Relaxed structures from a DFT study of the recoil ejection of SiF2 from the surface of Si(100)-(2×1), with one H on each dimer atom, then modified (added HF: 1.7 per nm²)

They can include metastable forms, forms that only their symmetry keeps from distorting, and reference structures, such as a clean host or a free molecule. Many lattices were held, and may come from another functional. Learned potentials proposed many of the starting structures, and made any amorphous part.

A slab (4 F, 52 H and 112 Si atoms), relaxed in r2SCAN with the first 64 atoms held:
168
Lattice="10.8715 10.8715 0 -10.8715 10.8715 0 0 0 24.4" pbc="T T F"
H 0.806 0.806 2.006
H 1.912 1.912 2.006
H -1.914 3.521 2
H 3.524 3.524 2.006
H -0.804 4.632 2
H 4.63 4.63 2.006
H -4.63 6.242 2.006
H 0.804 6.239 2
H 6.242 6.242 2.006
H -3.524 7.348 2.006
H 7.348 7.348 2.006
H 1.914 7.35 2
H -7.35 8.957 2
H -1.912 8.959 2.006
H 3.521 8.957 2
H 8.959 8.959 2.006
H -6.239 10.068 2
H -0.806 10.066 2.006
H 4.632 10.068 2
H 10.066 10.066 2.006
H -4.632 11.675 2
H 0.806 11.677 2.006
H 6.239 11.675 2
H -3.522 12.786 2
H 1.912 12.784 2.006
H 7.35 12.786 2
H -1.914 14.393 2
H 3.524 14.395 2.006
H -0.804 15.504 2
H 4.63 15.502 2.006
H 0.804 17.111 2
H 1.914 18.222 2
Si 0 0 2.928
Si -2.718 2.718 2.928
Si 2.718 2.718 2.928
Si -5.436 5.436 2.928
Si 0 5.436 2.928
Si 5.436 5.436 2.928
Si -8.154 8.154 2.928
Si -2.718 8.154 2.928
Si 2.718 8.154 2.928
Si 8.154 8.154 2.928
Si -5.436 10.872 2.928
Si 0 10.872 2.928
Si 5.436 10.872 2.928
Si -2.718 13.589 2.928
Si 2.718 13.589 2.928
Si 0 16.307 2.928
Si -1.359 1.359 4.287
Si -4.077 4.077 4.287
Si 1.359 4.077 4.287
Si -6.795 6.795 4.287
Si -1.359 6.795 4.287
Si 4.077 6.795 4.287
Si -9.513 9.513 4.287
Si -4.077 9.513 4.287
Si 1.359 9.513 4.287
Si 6.795 9.513 4.287
Si -6.795 12.231 4.287
Si -1.359 12.231 4.287
Si 4.077 12.231 4.287
Si -4.077 14.948 4.287
Si 1.359 14.948 4.287
Si -1.359 17.666 4.287
Si -0.014 2.72 5.642
Si -2.701 5.432 5.646
Si 2.714 5.451 5.638
Si 0.002 8.137 5.646
Si -5.44 8.171 5.646
Si 5.432 8.171 5.646
Si -8.151 10.857 5.641
Si -2.735 10.876 5.644
Si 2.721 10.857 5.641
Si 8.136 10.876 5.644
Si -5.421 13.588 5.641
Si -0.014 13.592 5.642
Si 5.451 13.588 5.641
Si -2.701 16.304 5.646
Si 2.714 16.323 5.638
Si 0.002 19.008 5.646
Si 1.332 1.332 6.962
Si -1.357 4.075 7.038
Si 4.099 4.104 6.957
Si -4.046 6.824 6.97
Si 1.361 6.79 7.034
Si 6.826 6.824 6.97
Si -6.797 9.515 7.038
Si -1.39 9.486 6.968
Si 4.075 9.515 7.038
Si 9.482 9.486 6.968
Si -4.077 12.234 7.035
Si 1.332 12.203 6.962
Si 6.795 12.234 7.035
Si -1.357 14.946 7.038
Si 4.099 14.976 6.957
Si 1.361 17.662 7.034
Si 2.717 2.72 8.23
Si 2.717 13.591 8.23
Si -5.397 5.487 8.297
Si 5.474 5.487 8.297
Si -0.047 10.825 8.303
Si 10.825 10.825 8.303
Si -2.708 2.71 8.415
Si 0.032 5.403 8.413
Si 2.719 8.147 8.411
Si -2.724 8.162 8.383
Si 8.148 8.162 8.383
Si -5.457 10.899 8.41
Si 5.415 10.899 8.41
Si -2.708 13.582 8.415
Si 0.032 16.274 8.413
Si 2.719 19.019 8.411
Si -1.309 1.322 9.735
Si 1.436 3.99 9.718
Si -1.324 6.811 9.726
Si 4.109 6.753 9.731
Si -4.093 9.526 9.749
Si 6.779 9.526 9.749
Si -9.539 9.555 9.716
Si 1.333 9.555 9.716
Si -1.309 12.193 9.735
Si -6.871 12.307 9.704
Si 4.001 12.307 9.704
Si 1.436 14.862 9.718
Si -4.145 14.96 9.706
Si 6.727 14.96 9.706
Si 4.109 17.625 9.731
Si -1.324 17.683 9.726
Si 0.515 2.202 10.94
Si 3.217 4.932 10.931
Si -8.652 11.373 10.918
Si 2.219 11.373 10.918
Si 0.515 13.074 10.94
Si -5.954 14.089 10.936
Si 4.917 14.089 10.936
Si 3.217 15.804 10.931
Si -2.628 5.328 10.98
Si -2.628 16.2 10.98
Si 0.136 8.063 11.069
Si -5.619 8.314 11.057
Si 5.253 8.314 11.057
Si -2.825 10.998 11.064
Si 8.046 10.998 11.064
Si 0.136 18.934 11.069
H -6.652 9.299 11.489
H 4.219 9.299 11.489
H -3.774 11.992 11.647
H 7.098 11.992 11.647
F -1.626 4.281 11.688
H 1.118 7.112 11.665
F -1.626 15.153 11.688
H 1.118 17.983 11.665
F -3.328 6.056 12.226
H -0.575 8.732 12.188
H -2.17 10.299 12.2
H 8.702 10.299 12.2
F -3.328 16.928 12.226
H -0.575 19.603 12.188
H 2.854 5.278 12.335
H -5.019 7.747 12.287
H 5.852 7.747 12.287
H -8.284 11.025 12.32
H 2.587 11.025 12.32
H -5.593 13.724 12.334
H 5.279 13.724 12.334
H 2.854 16.149 12.335
H 0.207 2.535 12.357
H 0.207 13.406 12.357
